DFT results

compound, symmetry, system, theory, remark, surface energy per unit area [J m⁻²]
Ni₃N (trinickel nitride), P6₃22, "(101̄1) face, ISPIN = 1", r2SCAN, -, 1.8
Sn₂As (011̄1), P3̄m1, -, r²SCAN+rVV10, -, 0.5
TiSeS (011̄2), R3m, -, r²SCAN+rVV10, -, 0.6
MnCo₃ (150), Cmmm, -, r2SCAN, -, 2.6
HfZrAl₅Si (001), Pmma, -, r2SCAN, -, 1.2
NiZr(BO₃)₂ (011̄2), R3̄, -, r²SCAN+U, -, 1.0
KErO₂ (101̄4), R3̄m, -, r2SCAN, -, 0.7
CaTi₂O₅ (111), Pmmn, -, r2SCAN, -, 1.0
MgSb₂ (110), I4₁22, -, r²SCAN+rVV10, may be polar, 0.7
MgSn4Te5, I4/m, (001) surface, r²SCAN+rVV10, -, 0.3
InSnS₂ (011̄5), R3̄m, -, r²SCAN+rVV10, perhaps lowered by a distortion, 0.1
Ag₃Cd₃In (100), Ama2, -, PBEsol, -, 0.7
V₂O₅ (vanadia), Ama2, (010) face, r2SCAN, may be polar, 0.5
NaAsTe₂ (001), I4₁md, -, r2SCAN, may be polar, 0.3
Tl₂SnSe₂ (0001), R3̄m, -, r²SCAN+rVV10, -, 0.2
Ni₂B (dinickel boride), Fm3̄m, "(111) face, ISPIN = 1", r2SCAN, -, 2.0